Computed values

r2SCAN+rVV10 gives Na2Ge(OH)6 (R-3, rhombohedral) an effective mass of holes in the a–b plane of 7.0 mₑ and an effective mass of holes in the c direction of 9.6 mₑ. r²SCAN gives ScMgPd (I4mm, tetragonal) a color coordinate L* of 75, a CIE a* of 2, a b* value of 4 and a colour coordinate C* (CIELAB) of 5. r²SCAN predicts that SrZn(CN2)2 (Cmcm, orthorhombic) has a r2SCAN band gap before spin-orbit correction of 3.45 eV. r2SCAN+rVV10 predicts that Fr2NaTmCl6 (Fm-3m, cubic) has a splitting of the top two valence bands of 0.00 eV. r²SCAN predicts that Y2TiPt9 (P4/mmm) has a smallest platinum–platinum separation d_min of 2.74 Å, a Ti–Pt nearest-neighbor distance of 2.74 Å and an Y–Pt nearest-neighbor distance of 2.86 Å. r²SCAN predicts that Ti5Mn4Fe (P4/mmm, tetragonal) (remark: metallic, and in good metals electrons carry most of the heat) has a B/G of 1.08, a P-wave velocity V_P of 4.92 km/s, a speed of sound (transverse waves) of 3.17 km/s, a Debye velocity of 3.48 km/s, a Θ_D of 433 K and a minimal lattice thermal conductivity (k_min) of 1.1 W/m·K. r²SCAN predicts that NaCrP2S7 (C2) has a mean Bader atomic volume of sodium of 11.4 Å^3, a mean Bader atomic volume of chromium of 9.9 Å^3, a mean Bader atomic volume of phosphorus of 10.2 Å^3 and a mean Bader atomic volume of sulfur of 29.9 Å^3. r2SCAN+rVV10 predicts that Er5Sb3 (Pnma, orthorhombic) has a D(E_F) of 0.63 per eV per atom.